{"compound": "RaAl2Si2O8", "space_group": "P-3", "method": "r2SCAN meta-GGA", "distance to the next valence band [eV]": 0.00}
{"compound": "C7H7N3O6", "space_group": "No. 2", "method": "r²SCAN+rVV10 shifted to the HSE06 gap", "refractive index at long wavelengths": 1.80, "electronic permittivity": 3.23, "refractive index at 589 nm": 1.88, "birefringence at long wavelengths": 0.540, "birefringence at 589 nm": 0.674, "Abbe number": 12}
{"compound": "SrMn4O8", "space_group": "No. 166", "method": "r²SCAN+U", "magnetic moment [μB/atom]": 0.32}
{"compound": "TlScSeS", "space_group": "No. 160", "method": "r²SCAN+rVV10", "formation energy [eV/atom]": -1.51}
{"compound": "InIrF6", "space_group": "No. 12", "method": "r²SCAN shifted to the HSE06 gap + SOC", "onset of direct absorption at 1 per μm [eV]": 3.49, "calculated onset above band gap [eV]": 0.20, "onset of direct absorption at 10 per μm [eV]": 4.58, "direct absorption at 589 nm [per μm]": 0.00, "efficiency of an ideal solar cell 0.5 μm thick by direct absorption [%]": 1.4}
{"compound": "Li2PbVCl6", "space_group": "R3", "method": "r²SCAN+U", "distance to the next valence band of its spin [eV]": 0.00}
{"compound": "CaPd4ZnGa2", "space_group": "No. 166", "method": "r2SCAN meta-GGA", "nearest neighbours (Pd–Zn) [Å]": 2.45, "nearest neighbours (Pd–Ga) [Å]": 2.55, "nearest neighbours (Ca–Pd) [Å]": 3.03}
{"compound": "Zr2IrGe2", "space_group": "No. 12", "method": "r2SCAN meta-GGA", "unscreened plasma energy of free electrons [eV]": 3.16, "least unscreened plasma energy over polarisations [eV]": 2.38, "lowest plasmon [eV]": 18.49, "sunlight absorbed by an opaque piece [%]": 47, "daylight through a 10 nm film [%]": 21, "width of hyperbolic range [eV]": 0.00}
{"compound": "CaCuAlSi2", "space_group": "I-4m2", "method": "r2SCAN meta-GGA", "volume [Å³/atom]": 17.3}
{"compound": "BaYAgS3", "space_group": "No. 11", "method": "r²SCAN+rVV10", "electrons per atom (filled shells, Ag 4d)": 9.8, "band centre from the valence band top (filled shells, Ag 4d) [eV]": -3.86, "electrons per atom (filled shells, Ba 5p)": 6.0, "band centre from the valence band top (filled shells, Ba 5p) [eV]": -12.63, "electrons per atom (filled shells, Y 4d)": 1.8, "electrons per atom (filled shells, S 3p)": 5.0}
{"compound": "Zr2PdGa3", "space_group": "No. 194", "method": "r2SCAN meta-GGA", "magnetic moment [μB/atom]": 0.27}
{"compound": "Rb2AcSbTe4", "space_group": "No. 10", "method": "r²SCAN+rVV10", "mean Bader charge (Rb) [e]": 0.78, "mean Bader charge (Ac) [e]": 1.90, "mean Bader charge (Sb) [e]": 0.75, "mean Bader charge (Te) [e]": -1.05}